Simulation summary

r2SCAN run on CaCo2Si2 (I4/mmm), ISPIN = 1 finished: ΔEf = -0.55 eV per atom